Simulation summary

compound; space group; system; method; remark; result
In2ZrSe3; P21/m; -2.4% biaxial strain in the (010) plane; rev-vdW-DF2; -; mean atomic volume 26.1 Å3/atom
MnCoNbSi₂; I-4m2, No. 119; -; r2SCAN; "not the ground state; doubtful"; K0 173 GPa